Simulation summary

When the V_N–Si_B complex in h-BN (P6₃/mmc) (at the measured lattice, charge +1, spin 1/2, about C2 symmetry, nucleus: B with 2 N at 1.41 to 1.42 Å, with the most spin, mean of 2 alike) is calculated with HSE06 (remark: the sign means little, as η is near 1), the ¹¹B quadrupolar coupling constant CQ is 3.35 MHz and the EFG asymmetry (Vxx − Vyy)/Vzz is 0.90.
When the F_O–B_Si complex in hafnon (HfSiO₄) (charge -1, spin 1/2, about Cs symmetry, nucleus: B with 3 O at 1.44 to 1.46 Å, part of the defect and with the most spin) is calculated with r2SCAN on HSE06 geometries (remark: this charge is never the stable one; the sign means little, as η is near 1), the ¹¹B quadrupolar coupling constant CQ is -0.56 MHz.